Computed values

With strained cells' stresses (r2SCAN), we obtain for TiZnAg2Te4 (I-42m) (temperature: 600, bands: hse06, carriers: holes, doping: 19) a P-wave modulus (AMSET input) of 60 GPa. Calculations on MoW3Hg2Se8 (P-3m1) (temperature: 600, bands: hse06, carriers: electrons, doping: 19) with strained cells' stresses (r2SCAN+rVV10) yield a P-wave modulus (AMSET input) of 80 GPa. Calculations on Nb3Sb2Te5 (I-43m) (temperature: 600, bands: hse06, carriers: holes, doping: 19) with strained cells' stresses (r2SCAN+rVV10) yield a P-wave modulus (AMSET input) of 199 GPa. With strained cells' stresses (r2SCAN), we obtain for Sn4PbZnNa2 (Cc) a P-wave modulus (AMSET input) of 62 GPa. With strained cells' stresses (r2SCAN+rVV10), we obtain for HgTe6 (C2) (temperature: 300, bands: hse06, carriers: electrons, doping: 19) a P-wave modulus (AMSET input) of 43 GPa. With strained cells' stresses (r2SCAN), we obtain for CsAu3S2 (P-3m1) (temperature: 900, bands: hse06, carriers: holes, doping: 19) a P-wave modulus (AMSET input) of 19 GPa. Calculations on K3HTe (Pm-3m) (temperature: 900, bands: hse06, carriers: holes, doping: 19) with strained cells' stresses (r2SCAN) yield a P-wave modulus (AMSET input) of 34 GPa. With strained cells' stresses (r2SCAN), we obtain for BiSn3CsSb2 (Pnma) (temperature: 900, bands: hse06, carriers: electrons, doping: 19) a P-wave modulus (AMSET input) of 28 GPa. Calculations on KMgBi (P4/nmm) (temperature: 900, bands: hse06, carriers: holes, doping: 19) with strained cells' stresses (r2SCAN+rVV10) yield a P-wave modulus (AMSET input) of 44 GPa. With strained cells' stresses (r2SCAN), we obtain for Sc2Se3 (Fddd) (temperature: 900, bands: hse06, carriers: electrons, doping: 19) a P-wave modulus (AMSET input) of 99 GPa. With strained cells' stresses (r2SCAN), we obtain for AlAg2BO4 (I-4) a P-wave modulus (AMSET input) of 221 GPa. Calculations on HfI2 (P6_3/mmc) (temperature: 600, bands: hse06, carriers: holes, doping: 19) with strained cells' stresses (r2SCAN+rVV10) yield a P-wave modulus (AMSET input) of 62 GPa.